DFT results

According to SevenNet-0+D3(BJ) (machine-learned potential), O8SiSn3 in P2, no. 3 has an average volume per atom of 11.0 Å³/atom.

At the rigid-ion Morse (force field) level, ZnGeO3 in C2/m shows a highest Gamma-point phonon wavenumber of the calculated cell of 884.0 cm^-1.

At the WC level, the (110) surface of MoTi in Pm-3m (4.4 Å film) (remark: doubtful: it includes the strain energy of another functional's geometry) shows an E_surf of 2.53 J m-2.

At the DFT (PBE) level, the (010) surface of WMoGe2Si2 in Cm (8.2 Å film) shows a N(E) within ~0.2 eV of EF of 0.623 states/eV per atom.

At the DFT (PBE) level, the (001) surface of alpha-PbO2-type SnO2 in Pbcn (7.9 Å film) shows an electron affinity of 6.68 eV. Experiment gives SnO2 (P42/mnm) an electron affinity of 4.8 eV.

At the PW91 level, the (001) surface of FeMo2 in Fmmm, no. 69 (film 6.4 angstroms in thickness) shows a net magnetic moment μ of 0.80 μB per atom.

According to DFT (r2SCAN), a Ca_Na center in CrNaSe2 in R-3m, no. 166 (1 of 7 replaced) has a net spin magnetic moment per cell of 22 μ_B and a max. atomic spin moment ms of 3.298 μ_B.

At the DFT (PBEsol) level, Al2As5GaIn2 in R3m, no. 160 shows an elastic constant C44 of 29.43 GPa.

At the DFT (PBE) level, a Ni_Fe center (site 2 of 2) in BiFe2LaO6 in R3, no. 146 (1 of 6 replaced) shows a net spin magnetic moment per cell of 2.005 μ_B and a max. atomic spin moment ms of 3.688 μ_B.

According to MS2, a thin film exposing the (010) face of Al2As3Ga (thickness ≈ 12 Å, indexed as {110} in the underlying cubic cell, P substituted for the outermost As) has an electron affinity of 4.15 eV.

At the DFT (r2SCAN) level, AlGaInSb3 in Pm, no. 6 shows an average bond length from Sb to its 4 closest atoms of 2.725 Å.

According to DFT (PBEsol), a neutral V_N center (next to 6 Ti) in N4Ti3Zr in Pm-3m, no. 221 (32-atom host supercell) has a N(E) within ~0.4 eV of EF of 0.394 states/eV per atom.